Simulation summary

blue gold (AuIn₂) / LDA / c33 102 GPa / c44 25.4 GPa / c66 25.4 GPa
sphalerite-type CuF / HSEsol / theoretical direct gap E_g^dir 0.28 eV